Relaxed structures from a DFT study of Sb on Al's site at the Al core of the 30° Shockley partial in AlSb (F-43m)

They can include metastable forms and reference structures, such as a clean host or a free molecule. Learned potentials proposed many of the starting structures, and made any amorphous part.

The defect in the dipole's cell (Al287Sb289, charge -2), relaxed in r2SCAN:
576
Lattice="23.3494 -21.4254 1.0394 22.1577 21.4254 -0.9375 0 0 17.4789" pbc="T T T"
Sb 13.609 10.253 -0.394
Al 16.15 11.138 -0.263
Al 31.297 11.148 -0.318
Sb 18.726 6.684 -0.207
Sb 26.307 6.674 -0.162
Al 21.253 7.568 -0.167
Al 28.82 7.564 -0.216
Sb 21.229 10.242 -0.189
Sb 28.791 10.234 -0.231
Al 23.753 11.132 -0.18
Sb 16.176 13.82 -0.242
Al 18.718 14.7 -0.166
Al 26.28 14.702 -0.175
Sb 23.868 3.107 -0.077
Al 18.792 4.009 -0.132
Al 26.377 4.003 -0.095
Sb 23.759 13.806 -0.149
Sb 18.782 17.373 -0.083
Sb 26.313 17.374 -0.094
Al 16.561 0.445 0.039
Al 21.32 18.283 -0.05
Sb 14.108 -0.497 0.117
Al 24.007 0.434 0.051
Al 14.138 -3.179 0.285
Al 29.264 -3.126 0.265
Sb 31.923 -7.547 0.432
Sb 34.518 -3.857 0.437
Al 11.692 -6.865 0.483
Al 34.452 -6.572 0.533
Sb 11.707 -4.24 0.495
Sb 9.139 -7.626 0.651
Al 6.665 -3.133 0.793
Al 37.133 -2.985 0.829
Sb 6.734 -0.452 1.028
Sb 37.386 -0.36 1.023
Al 4.278 0.473 1.059
Sb 44.888 -0.462 1.151
Al 42.4 0.442 1.201
Sb 4.62 3.137 1.328
Al 7.201 3.978 1.441
Sb 7.248 6.669 1.518
Al 37.609 3.982 1.582
Sb 37.608 6.667 1.642
Al 9.796 7.54 1.713
Sb 12.443 3.059 1.838
Al 32.584 7.611 1.827
Sb 32.571 10.268 1.838
Al 12.341 11.181 1.765
Sb 35.029 3.299 1.914
Sb 14.91 6.678 1.873
Sb 17.427 10.249 1.934
Al 14.966 3.995 1.96
Al 30.136 4.011 2.048
Sb 22.527 6.676 2.025
Sb 30.086 6.682 1.963
Al 17.443 7.569 1.964
Al 25.045 7.565 2.021
Sb 25.015 10.236 2.001
Al 19.961 11.132 1.993
Al 27.533 11.127 1.961
Sb 19.977 13.807 2.021
Sb 27.531 13.794 1.99
Al 22.505 14.701 2.044
Sb 10.45 -0.689 2.123
Sb 20.08 3.115 2.073
Sb 27.638 3.106 2.099
Al 22.595 4.003 2.094
Sb 22.555 17.375 2.126
Al 25.08 18.284 2.112
Sb 17.783 -0.461 2.25
Sb 25.291 -0.463 2.241
Sb 32.461 -0.48 2.248
Al 20.266 0.445 2.231
Al 27.798 0.434 2.221
Al 12.846 0.427 2.262
Sb 20.406 -18.3 2.375
Al 22.927 -17.393 2.35
Sb 22.996 -14.716 2.436
Sb 22.923 -4.022 2.38
Al 17.888 -3.134 2.386
Al 25.442 -3.135 2.393
Al 17.961 -13.838 2.491
Al 25.526 -13.826 2.455
Sb 17.968 -11.162 2.524
Sb 25.547 -11.147 2.485
Al 20.486 -10.263 2.478
Al 28.083 -10.27 2.545
Sb 20.464 -7.588 2.461
Sb 28.068 -7.589 2.512
Al 15.434 -6.723 2.526
Al 22.983 -6.697 2.45
Sb 15.398 -4.053 2.468
Sb 30.55 -4.014 2.498
Al 33.088 -3.096 2.547
Al 12.951 -10.331 2.649
Al 30.6 -6.696 2.591
Sb 33.167 -11.181 2.698
Sb 12.951 -7.685 2.658
Sb 35.71 -7.542 2.745
Al 10.435 -3.316 2.651
Al 7.886 -6.736 2.854
Sb 7.897 -4.077 2.932
Sb 34.943 0.624 2.864
Al 38.257 -6.675 2.969
Sb 38.306 -3.994 3.039
Al 40.871 -3.133 3.143
Sb 3.041 -0.46 3.218
Al 8.177 0.376 3.192
Al 38.587 0.38 3.322
Al 0.569 0.459 3.275
Sb 41.105 -0.464 3.356
Sb 8.522 3.039 3.609
Sb 38.806 3.07 3.746
Sb 11.079 6.605 3.922
Al 36.37 7.59 3.851
Al 11.095 3.891 3.973
Sb 33.818 6.829 4.032
Al 13.607 7.554 4.033
Sb 13.611 10.254 3.973
Al 31.309 11.145 4.043
Al 33.816 4.192 4.113
Sb 28.797 10.243 4.136
Al 16.149 11.146 4.105
Sb 16.17 13.831 4.123
Sb 16.274 3.113 4.179
Sb 31.379 3.128 4.244
Al 18.794 4.007 4.238
Sb 18.73 6.682 4.162
Sb 26.313 6.675 4.206
Al 21.256 7.566 4.202
Al 28.824 7.576 4.152
Sb 21.233 10.24 4.178
Al 23.757 11.132 4.189
Sb 23.768 13.805 4.216
Al 18.712 14.707 4.206
Al 26.289 14.705 4.189
Sb 23.865 3.108 4.292
Al 26.371 4.002 4.278
Sb 18.77 17.383 4.288
Sb 26.336 17.375 4.261
Al 21.309 18.283 4.324
Sb 21.523 -0.455 4.43
Al 16.503 0.444 4.404
Al 24.022 0.436 4.417
Sb 24.17 -18.29 4.529
Sb 14.033 -0.476 4.489
Sb 28.936 -0.464 4.489
Al 31.41 0.451 4.485
Al 19.146 -17.409 4.576
Al 26.713 -17.39 4.559
Sb 26.786 -14.712 4.643
Al 21.73 -13.829 4.627
Sb 24.251 -7.586 4.646
Al 19.203 -6.695 4.647
Sb 19.146 -4.022 4.582
Sb 26.717 -4.03 4.605
Al 14.119 -3.154 4.636
Al 21.651 -3.128 4.555
Sb 19.21 -14.728 4.663
Al 29.336 -13.851 4.735
Sb 21.746 -11.151 4.662
Sb 29.363 -11.16 4.743
Al 16.717 -10.262 4.72
Al 24.272 -10.262 4.666
Sb 16.694 -7.593 4.711
Al 26.78 -6.705 4.682
Al 29.239 -3.126 4.655
Sb 14.213 -11.178 4.823
Sb 31.908 -7.562 4.803
Al 11.678 -6.785 4.833
Sb 11.664 -4.14 4.841
Sb 34.457 -3.898 4.807
Al 31.9 -10.261 4.86
Al 34.441 -6.611 4.898
Sb 9.148 -7.622 5.012
Al 6.692 -3.118 5.152
Al 37.039 -3.066 5.223
Sb 6.808 -0.446 5.35
Al 4.337 0.46 5.381
Sb 44.805 -0.459 5.54
Sb 37.325 -0.41 5.596
Al 42.307 0.446 5.586
Al 34.931 0.807 5.554
Sb 4.639 3.127 5.686
Al 7.232 3.937 5.8
Sb 7.26 6.64 5.878
Al 37.627 4.088 5.952
Sb 37.63 6.745 6.023
Al 9.802 7.529 6.075
Al 12.341 11.173 6.134
Sb 10.308 -0.625 6.169
Sb 12.443 3.041 6.216
Sb 35.106 3.341 6.248
Sb 14.91 6.676 6.241
Al 32.566 7.654 6.241
Sb 32.563 10.305 6.23
Al 14.954 3.99 6.33
Sb 30.075 6.704 6.341
Al 17.442 7.568 6.33
Sb 17.43 10.247 6.296
Al 27.537 11.133 6.331
Sb 20.078 3.116 6.445
Al 30.108 4.034 6.405
Sb 22.529 6.675 6.395
Al 25.047 7.566 6.39
Sb 25.02 10.237 6.369
Al 19.964 11.131 6.358
Sb 19.985 13.807 6.382
Sb 27.538 13.8 6.356
Al 22.514 14.702 6.407
Sb 27.615 3.113 6.481
Al 22.594 4.002 6.468
Sb 22.574 17.375 6.483
Al 25.1 18.287 6.465
Sb 17.754 -0.452 6.613
Sb 25.223 -0.467 6.648
Sb 32.823 -0.423 6.611
Al 12.677 0.374 6.632
Al 20.247 0.445 6.598
Sb 20.385 -18.301 6.75
Al 22.912 -17.394 6.722
Al 27.704 0.441 6.651
Sb 22.987 -14.716 6.806
Al 25.518 -13.824 6.826
Sb 20.463 -7.577 6.839
Al 22.981 -6.694 6.826
Sb 15.373 -4.028 6.833
Sb 22.913 -4.021 6.759
Al 17.869 -3.125 6.755
Al 25.43 -3.136 6.772
Al 17.982 -13.801 6.864
Sb 17.977 -11.133 6.901
Sb 25.545 -11.145 6.854
Al 28.082 -10.267 6.913
Al 20.493 -10.249 6.853
Sb 28.072 -7.585 6.881
Al 15.422 -6.698 6.894
Sb 30.563 -4.002 6.869
Al 33.096 -3.077 6.937
Al 12.941 -10.29 7.017
Sb 12.929 -7.635 7.016
Al 30.605 -6.686 6.963
Al 10.402 -3.128 6.997
Sb 33.168 -11.191 7.065
Sb 35.707 -7.55 7.117
Al 7.891 -6.717 7.215
Al 38.254 -6.679 7.34
Sb 7.912 -4.063 7.293
Sb 38.293 -3.992 7.426
Al 40.863 -3.13 7.519
Sb 3.08 -0.456 7.546
Al 8.282 0.342 7.574
Al 0.601 0.456 7.608
Sb 41.027 -0.451 7.764
Al 38.515 0.477 7.865
Sb 8.524 3.028 7.992
Sb 38.791 3.143 8.129
Al 36.362 7.621 8.233
Al 11.085 3.896 8.332
Sb 11.081 6.608 8.292
Sb 13.614 10.253 8.342
Sb 33.836 6.774 8.398
Al 13.608 7.554 8.4
Al 31.297 11.18 8.422
Sb 16.264 3.113 8.55
Al 33.834 4.117 8.451
Sb 18.727 6.682 8.53
Al 28.817 7.583 8.533
Sb 21.234 10.24 8.546
Sb 28.794 10.252 8.511
Al 16.154 11.138 8.468
Sb 16.183 13.821 8.482
Sb 31.37 3.148 8.586
Al 18.784 4.006 8.608
Sb 26.305 6.682 8.583
Al 21.254 7.566 8.571
Al 23.759 11.132 8.556
Sb 23.772 13.806 8.583
Al 18.725 14.702 8.566
Al 26.293 14.708 8.553
Sb 18.795 17.378 8.642
Sb 26.34 17.378 8.626
Al 31.52 0.482 8.742
Sb 23.858 3.11 8.672
Al 26.366 4.01 8.66
Al 21.337 18.283 8.682
Sb 13.98 -0.461 8.849
Sb 21.473 -0.453 8.82
Sb 29.034 -0.455 8.808
Al 16.458 0.441 8.77
Al 23.973 0.438 8.818
Sb 24.18 -18.292 8.885
Al 26.724 -17.393 8.91
Al 21.633 -3.125 8.931
Al 19.153 -17.396 8.957
Sb 19.214 -14.717 9.036
Sb 26.79 -14.714 9.005
Al 21.735 -13.824 9.001
Sb 21.753 -11.147 9.032
Al 24.278 -10.259 9.037
Sb 24.259 -7.582 9.016
Al 19.189 -6.686 9.021
Sb 19.123 -4.013 8.956
Sb 26.727 -4.023 8.972
Al 14.092 -3.13 9.01
Al 29.251 -3.123 9.022
Al 29.341 -13.855 9.086
Sb 29.364 -11.164 9.105
Al 16.708 -10.246 9.093
Sb 16.676 -7.576 9.084
Al 26.787 -6.699 9.05
Sb 14.194 -11.139 9.2
Al 31.901 -10.266 9.225
Sb 31.908 -7.567 9.172
Al 11.661 -6.723 9.196
Sb 11.621 -4.075 9.184
Sb 34.46 -3.915 9.183
Al 34.441 -6.62 9.274
Sb 9.142 -7.593 9.383
Al 6.697 -3.122 9.511
Al 37.03 -3.057 9.621
Sb 6.82 -0.446 9.694
Al 4.356 0.464 9.726
Sb 44.881 -0.461 9.886
Al 42.385 0.446 9.919
Sb 37.173 -0.391 10.031
Sb 4.64 3.132 10.046
Al 7.222 3.969 10.144
Sb 7.256 6.664 10.242
Al 37.584 4.081 10.351
Sb 37.622 6.741 10.392
Al 9.802 7.535 10.441
Al 12.346 11.171 10.505
Sb 12.435 3.05 10.584
Sb 35.075 3.264 10.602
Sb 14.908 6.678 10.613
Al 32.574 7.657 10.586
Sb 32.563 10.311 10.588
Sb 10.291 -0.591 10.667
Al 14.945 3.993 10.7
Sb 30.087 6.697 10.708
Al 17.441 7.566 10.699
Sb 17.432 10.245 10.665
Sb 25.014 10.241 10.743
Al 19.965 11.131 10.726
Al 27.531 11.138 10.703
Sb 19.99 13.806 10.749
Sb 27.531 13.805 10.729
Sb 20.063 3.115 10.818
Sb 27.642 3.116 10.845
Al 22.58 4.003 10.841
Al 30.145 4.022 10.792
Sb 22.52 6.677 10.768
Al 25.039 7.569 10.765
Al 22.52 14.704 10.774
Al 25.118 18.29 10.834
Sb 32.731 -0.449 10.927
Sb 22.587 17.378 10.852
Sb 25.28 -0.46 10.994
Sb 17.684 -0.446 11.006
Al 12.663 0.388 11.021
Al 20.191 0.443 10.985
Al 27.781 0.443 10.982
Sb 20.41 -18.3 11.111
Al 22.933 -17.394 11.083
Sb 22.921 -4.018 11.121
Al 17.845 -3.117 11.132
Al 25.44 -3.132 11.138
Sb 22.998 -14.717 11.173
Al 17.977 -13.804 11.235
Al 25.529 -13.827 11.193
Sb 25.55 -11.149 11.224
Al 20.495 -10.249 11.219
Sb 20.468 -7.577 11.2
Sb 28.072 -7.589 11.248
Al 22.986 -6.691 11.192
Sb 15.344 -4.013 11.21
Sb 30.56 -4.014 11.239
Sb 17.978 -11.134 11.263
Al 28.085 -10.27 11.277
Al 15.405 -6.682 11.271
Al 30.604 -6.693 11.333
Al 33.086 -3.08 11.301
Sb 33.17 -11.187 11.435
Al 12.926 -10.24 11.396
Sb 12.894 -7.571 11.401
Al 10.382 -3.106 11.376
Al 35.064 0.712 11.376
Sb 35.718 -7.555 11.487
Al 7.885 -6.72 11.591
Al 38.271 -6.702 11.7
Sb 7.907 -4.068 11.662
Sb 38.336 -4.024 11.77
Al 40.902 -3.144 11.877
Sb 3.161 -0.455 11.925
Al 8.218 0.41 11.898
Al 0.675 0.456 11.97
Sb 41.165 -0.474 12.087
Al 38.666 0.398 12.154
Sb 8.49 3.074 12.352
Sb 38.818 3.094 12.47
Al 36.367 7.623 12.594
Al 11.065 3.9 12.688
Sb 11.075 6.612 12.665
Sb 13.612 10.252 12.718
Al 33.875 4.183 12.799
Sb 33.83 6.822 12.761
Al 13.605 7.552 12.773
Al 16.155 11.132 12.839
Al 31.308 11.158 12.798
Sb 16.249 3.108 12.923
Sb 18.718 6.679 12.904
Sb 26.312 6.68 12.948
Al 21.246 7.566 12.944
Al 28.823 7.586 12.893
Sb 21.229 10.241 12.918
Sb 28.795 10.254 12.879
Al 23.754 11.136 12.929
Sb 16.186 13.812 12.855
Al 18.728 14.694 12.935
Al 26.292 14.71 12.93
Sb 23.863 3.111 13.033
Sb 31.428 3.115 12.955
Al 18.775 4.001 12.984
Al 26.371 4.007 13.017
Sb 23.768 13.811 12.958
Sb 18.804 17.367 13.014
Sb 26.342 17.384 13.01
Al 21.341 18.281 13.047
Al 31.529 0.42 13.138
Sb 21.509 -0.454 13.157
Sb 29.027 -0.457 13.191
Al 16.39 0.437 13.184
Al 24.01 0.439 13.158
Sb 24.195 -18.29 13.252
Al 19.161 -17.4 13.314
Al 26.734 -17.393 13.276
Sb 19.134 -4.017 13.31
Sb 26.732 -4.025 13.341
Al 21.642 -3.126 13.292
Sb 13.878 -0.468 13.288
Sb 19.222 -14.721 13.398
Sb 26.797 -14.713 13.377
Al 21.742 -13.825 13.366
Sb 21.756 -11.148 13.399
Al 24.281 -10.259 13.405
Sb 16.687 -7.581 13.438
Sb 24.261 -7.583 13.383
Al 19.198 -6.689 13.382
Al 26.79 -6.701 13.419
Al 14.08 -3.134 13.406
Al 29.256 -3.123 13.392
Al 29.341 -13.838 13.453
Sb 14.206 -11.144 13.545
Sb 29.367 -11.149 13.475
Al 16.717 -10.248 13.456
Sb 31.92 -7.557 13.54
Sb 34.49 -3.898 13.539
Al 31.907 -10.255 13.595
Al 11.63 -6.672 13.605
Al 34.455 -6.607 13.638
Sb 11.574 -3.993 13.608
Sb 9.134 -7.606 13.761
Al 6.712 -3.144 13.887
Al 37.094 -3.102 13.96
Al 35.163 0.703 13.998
Sb 6.924 -0.467 14.076
Al 4.427 0.455 14.134
Sb 44.939 -0.467 14.226
Al 42.468 0.455 14.255
Sb 37.499 -0.483 14.369
Sb 4.642 3.132 14.424
Al 7.204 4.004 14.513
Sb 7.252 6.689 14.614
Al 37.637 4.066 14.689
Sb 37.637 6.728 14.745
Al 9.801 7.546 14.813
Sb 35.142 3.216 14.91
Al 12.344 11.185 14.876
Sb 12.392 3.035 14.962
Sb 14.894 6.66 14.987
Al 32.584 7.621 14.978
Sb 17.423 10.241 15.042
Sb 32.568 10.28 14.971
Al 14.931 3.969 15.074
Al 30.133 4.021 15.104
Sb 22.524 6.676 15.134
Sb 30.083 6.693 15.07
Al 17.43 7.559 15.074
Al 25.042 7.565 15.129
Sb 25.011 10.236 15.111
Al 19.958 11.128 15.1
Al 27.529 11.126 15.074
Sb 19.981 13.804 15.127
Sb 27.521 13.793 15.106
Al 22.51 14.704 15.15
Sb 20.076 3.115 15.183
Sb 27.635 3.11 15.205
Al 22.593 4.003 15.206
Sb 22.57 17.379 15.23
Al 25.098 18.291 15.213
Sb 17.759 -0.46 15.328
Sb 32.996 -0.387 15.267
Al 20.249 0.444 15.325
Al 27.761 0.437 15.348
Al 22.94 -17.39 15.449
Sb 25.266 -0.465 15.362
Sb 20.421 -18.294 15.473
Sb 23.003 -14.712 15.542
Sb 22.921 -4.02 15.487
Al 17.871 -3.132 15.491
Al 25.439 -3.135 15.502
Al 12.643 0.401 15.525
Al 17.986 -13.808 15.598
Al 25.533 -13.82 15.561
Sb 17.981 -11.139 15.629
Sb 25.555 -11.14 15.593
Al 20.497 -10.252 15.586
Sb 20.468 -7.58 15.567
Sb 28.087 -7.575 15.619
Al 15.424 -6.714 15.632
Al 22.986 -6.693 15.559
Sb 15.376 -4.045 15.563
Sb 30.6 -3.985 15.6
Al 12.939 -10.296 15.744
Al 28.092 -10.259 15.651
Sb 12.925 -7.639 15.727
Al 30.622 -6.671 15.7
Al 33.139 -3.043 15.665
Sb 33.171 -11.177 15.807
Sb 35.714 -7.539 15.863
Al 10.387 -3.26 15.919
Al 7.876 -6.747 15.969
Al 38.274 -6.703 16.073
Sb 7.872 -4.092 16.063
Sb 38.339 -4.034 16.151
Al 40.902 -3.146 16.242
Sb 3.122 -0.451 16.29
Sb 41.3 -0.494 16.418
Al 0.633 0.457 16.35
Al 8.008 0.457 16.367
Al 38.843 0.396 16.511
Sb 10.386 -0.667 16.616
Sb 8.464 3.1 16.723
Sb 38.846 3.087 16.826
Sb 11.067 6.617 17.037
Al 36.374 7.579 16.956
Al 11.059 3.908 17.077
Al 33.854 4.014 17.11
Sb 33.861 6.693 17.125
Al 13.601 7.553 17.144
Sb 16.273 3.108 17.287
Sb 31.364 3.147 17.309
Al 31.585 0.497 17.364
Sb 21.508 -0.458 17.531
Sb 29.086 -0.455 17.518
Sb 24.182 -18.289 17.629
Al 19.172 -17.394 17.683
Al 26.724 -17.393 17.654
Sb 26.793 -14.713 17.747
Al 21.744 -13.821 17.736
Sb 19.141 -4.027 17.681
Sb 26.735 -4.019 17.706
Al 21.647 -3.13 17.661
Sb 19.226 -14.717 17.769
Al 29.339 -13.84 17.836
Sb 21.757 -11.145 17.768
Al 16.712 -10.273 17.826
Al 24.282 -10.256 17.774
Sb 16.689 -7.602 17.811
Sb 24.263 -7.579 17.752
Al 19.198 -6.7 17.752
Al 26.793 -6.697 17.786
Sb 14.202 -11.181 17.915
Sb 29.368 -11.15 17.851
Al 31.906 -10.248 17.967
